Computed values

Within r2SCAN+rVV10, the band of the Hf-N stretch of N bonded to two C and Hf (mixed with the rock of CH3 bonded to N; 2 modes per cell) at the reacting site after the step Hf-O-H* + Hf(NMe2)4 → Hf-O-Hf(NMe2)3* + HNMe2 (earlier: HfCl4 binds at O-H and loses Cl as HCl, then H2O replaces the grafted group's Cl with OH, releasing HCl (three times)) on (101) surface of α-cristobalite SiO2 with 4.9 Q³ silanols/nm² (cell area 1.6 nm²) (remark: such values missed their lab check in r2SCAN+rVV10; the product may have lower forms) is found to have a ν̃_harm of the band's lowest-wavenumber component of 527 cm⁻¹ and an upper end of the band's harmonic frequency range of 540 cm⁻¹.
Within r2SCAN+rVV10, the band of the C-H stretch of CH3 bonded to N (mixed with the antisymmetric C-H stretch of CH3 bonded to N; the higher in wavenumber of 2 such; 3 modes per cell) at the reacting site after the step Ti(NMe2)4 → Ti(NMe2)3* + NMe2* on clean Ir(111) surface (cell area 1.0 nm²) (remark: such values missed their lab check in r2SCAN+rVV10; the product may have lower forms) is found to have a ν̃_harm of the band's lowest-wavenumber component of 2987 cm⁻¹ and an upper end of the band's harmonic frequency range of 2994 cm⁻¹.